With DFT-r2SCAN, we obtain for an O atom (bonded to 2 Ga and 1 Zn; to 1 In, 1 Ga and 2 Zn without the defect; 1.93 Å from the defect) at an O vacancy (charge +2; the missing O was bonded to 1 In and 2 Ga; nearest metals Ga at 1.8 Å, In at 2.4 Å, Ga at 2.7 Å, Ga at 3.2 Å and In at 3.6 Å) in amorphous In-Ga-Zn-O (In:Ga:Zn = 1:1:2) (remark: such values missed their lab check; a learned potential made the glass) a ¹⁷O quadrupole coupling C_Q (eQV_zz/h) of 5.91 MHz and a quadrupole asymmetry parameter η of 0.88.
Calculations on SiMe3Cl adsorbed on 4H-SiC(000-1), with one H on each top C atom (coverage 1.02 per nm², intact) with r2SCAN+rVV10 yield a Bader charge on the adsorbate (net, positive for electron loss) of -0.01 e and a change in vacuum level on adsorption of -0.27 eV.
With LDA + Kubo-Greenwood on PBEsol geometries, we obtain for randomly distributed substitutional Al on Si sites in NiSi [#62] (12.0 per 100 lattice sites, or 24% of the Si sites, atoms at rest, averaged over directions) (remark: over 15% unsure, as the sampled cells differ; the extrapolation to zero broadening is over 20% unsure; a cell changed shape, which a film might not allow) a residual resistivity ρ0 of 20.2 uOhm cm and a residual resistivity per unit defect concentration of 1.7 μΩ cm per % of sites.
With optB88-vdW on rev-vdW-DF2 geometries, we obtain for an ordered monolayer of the amine C6H7N (R-NH2 → RNH2*, R = phenyl) on clean NiAl(110) (remark: not checked against measurements; a small difference, which magnifies errors) a ΔE per added molecule (3.46 → 4.33 molecules/nm², ΔE < 0 favorable) of -0.8 eV.
With r2SCAN ΔSCF on r2SCAN+rVV10 geometries, we obtain for a Si atom (bonded to N and 3 C) of intact adsorbed SiMe3(NMe2) on bare hexagonal La2O3(0001) (coverage 0.83 per nm²) (remark: not checked against measurements; a little less sure, as it converged slowly) a Si 2p3/2 core-level shift relative to Si bonded to N and 3 C in gas-phase SiMe3(NMe2) of -0.28 eV and a final-state (screening) contribution to the Si 2p3/2 binding-energy shift relative to Si bonded to N and 3 C in gaseous SiMe3(NMe2) of -0.96 eV.
Calculations on diffusion of interstitial I in TaN [#189] (at rest I takes a site of N and pushes that atom out) with RPBE on rescaled r2SCAN geometries (remark: not checked against measurements; the small cell strains the interstitial, raising its energy; the small cell strains the saddle, raising its energy; a lower path may have been missed) yield a [001] migration barrier ΔE_mig without zero-point vibrational energy (ZPVE) of 3.69 eV and an activation energy for migration parallel to [001] including r2SCAN zero-point energy of 3.68 eV.
With r2SCAN ΔSCF on r2SCAN+rVV10 geometries, we obtain for a surface Al atom (bonded to 9 Al, and to F of the adsorbate; 0.2 Å above the adsorbate-free surface's top heavy atom) beside reacted ClF3 (split into Cl (on Al) and 3 × F (on Al)) on bare Al(111) (coverage 0.91 per nm²) (remark: its lab check passed, but had no case like this; other products may be lower) an Al 2p3/2 core-level binding energy relative to EF (calibrated against one experimental peak) of 73.24 eV, an Al 2p3/2 BE shift from the substrate signal of 0.59 eV, an Al 2p3/2 BE shift from the substrate line (initial-state part only) of 0.48 eV and an Al 2p3/2 core-level shift from the substrate line (final-state part only) of 0.11 eV.
Calculations on a regular Hf-O bond near the interface of orthorhombic Hf0.5Zr0.5O2(100) on amorphous SiO2 (0.2 Å into the orthorhombic Hf0.5Zr0.5O2 from interface 1, total charge 0, reaction: among the atoms of Hf-O + HF, a step that breaks Zr-O, Hf-O, Hf-O, Hf-O, Si-O and F-H and forms Zr-O, Hf-O, Hf-O, Si-F and O-H) with HSE06 + transition-state theory with a kT/h prefactor (remark: one path at one site in one model; a more direct path may be much lower; an end point may not be fully relaxed; not checked against measurements) yield a log10 kf (kf in s⁻¹, ZPE-corrected) at 125 °C of -5.2 and a log10 kf (kf in s⁻¹, ZPE-corrected) at 400 °C of 2.5.
With DFT-HSE06, we obtain for Mg on Al's site next to interstitial Cu in alpha-Al2O3 [R-3c] (in its lowest form at each charge) (remark: not checked against measurements) a trap level Et − Ev (0/+) of 3.31 eV, a dε(+1/0)/dP, referenced to the VBM of -1 meV/GPa and a shift per unit pressure of the (+1/0) trap depth measured from the conduction band edge, EC − ET of 52 meV/GPa.
With r2SCAN+rVV10, we obtain for the removal of one surface atom as RuCl3(g) on initially bare Ru(10-10), after adsorbing 4.4 Cl per nm² (0.92 nm² cell) (remark: not checked against measurements; an upper bound; its electronic state is in doubt; r2SCAN+rVV10's magnetism here may be an artefact) a removal energy at the easiest site found, with any ligands taken from the surface of 9.30 eV.
With DFT-r2SCAN, we obtain for an O atom (bonded to 3 In; 3.76 Å from the defect) at interstitial H (charge -1; as a hydroxyl; nearest metals Ga at 2.3 Å, Ga at 2.6 Å, In at 2.6 Å, Ga at 2.6 Å and In at 2.7 Å) in amorphous indium gallium oxide with an atomic In:Ga ratio of 1:1 (remark: not checked against measurements; a learned potential made the glass; metals trap two of the electrons, and in HSE06 such forms are almost never as stable as charge +1; includes a lasting rearrangement of the glass; without the cell's charged background, about 0.2 eV higher per unit of positive charge; with the core hole its sign may differ) a ΔEB(O 1s, initial state) with respect to the pristine-film O average of -0.69 eV and an initial-state chemical shift of the O 1s XPS binding energy from the same atom's defect-free value of -0.40 eV.
Calculations on substitutional Fe on the Y site in cubic Y2O3 [#206] (charge +1, spin 2, on the Y site with 6 O at a mean 2.28 Å, about Ci symmetry, nucleus: Y with 6 O at 2.25 to 2.43 Å, 3.48 Å from the atom with the most spin, mean of 2 alike) with r2SCAN on HSE06 geometries (remark: hardly checked against measurements for such a metal; the isotropic part lacks core polarization) yield an isotropic hyperfine constant a of yttrium-89 of -1.14 MHz and an A_dip(⁸⁹Y) (A∥ = A_iso + 2A_dip) of -0.19 MHz.